Simulation summary

tetragonal CoRh₈ in I4/mmm; DFT-PBEsol (remark: not the ground state); transverse speed of sound in a polycrystal 3.652 km/s; elastic Debye temperature 511.1 K
monoclinic Cr₅VW₂ in C2; SevenNet-l3i5 (machine-learned potential); transverse speed of sound in a polycrystal 2.401 km/s; elastic Debye temperature 344.2 K
orthorhombic BiLa₂SbScZr in Imm2; DFT-PBEsol; transverse speed of sound in a polycrystal 1.897 km/s; elastic Debye temperature 208.5 K
tetragonal Br₂Cl₄CsNbRb in I4̄m2; DFT (r2SCAN); transverse speed of sound in a polycrystal 1.390 km/s; elastic Debye temperature 146.2 K
orthorhombic BiMg₄O₁₂P₂Sb in Amm2; MACE-MPA-0 (machine-learned potential); transverse speed of sound in a polycrystal 2.923 km/s; elastic Debye temperature 416.9 K
orthorhombic CGe₂Si₃ in Cmc2₁; GFN1-xTB (tight binding); transverse speed of sound in a polycrystal 3.895 km/s; elastic Debye temperature 492.3 K
SrCaAg2F8 in I422; SevenNet-l3i5 (machine-learned potential); transverse speed of sound in a polycrystal 2.312 km/s; elastic Debye temperature 311.3 K
monoclinic AuPd₃W in Cm; EAM (force field); transverse speed of sound in a polycrystal 1.542 km/s; elastic Debye temperature 206.2 K
tetragonal CoCr₈ in I4/mmm; DFT-PBEsol; transverse speed of sound in a polycrystal 3.774 km/s; elastic Debye temperature 564.0 K
cubic InMg₄Pt₄Zn₃ in P4̄3m; SevenNet-l3i5 (machine-learned potential); transverse speed of sound in a polycrystal 0.974 km/s; elastic Debye temperature 122.4 K
orthorhombic ordered ZrPtSi₀.₅Ge₀.₅ in Pmn2₁; PET-OMat-S (machine-learned potential); transverse speed of sound in a polycrystal 2.750 km/s; elastic Debye temperature 355.6 K
tetragonal ordered Ta₀.₅Nb₂.₅Co₂Cu in I4/mmm; MACE-MPA-0 (machine-learned potential); transverse speed of sound in a polycrystal 2.177 km/s; elastic Debye temperature 299.6 K
SrMgP2O7 in C2; DFT (r2SCAN); transverse speed of sound in a polycrystal 3.753 km/s; elastic Debye temperature 542.1 K
Mo4Co3NiGe4 in Pm; PET-OMat-S (machine-learned potential); transverse speed of sound in a polycrystal 3.095 km/s; elastic Debye temperature 432.9 K
orthorhombic CuFePd₄Pt₃ in Fmm2; SevenNet-0 (machine-learned potential); transverse speed of sound in a polycrystal 1.704 km/s; elastic Debye temperature 233.6 K
orthorhombic ordered SrNi₂Mg₀.₅Zn₂.₅ in Cmmm; PET-OMat-S (machine-learned potential); transverse speed of sound in a polycrystal 2.376 km/s; elastic Debye temperature 304.4 K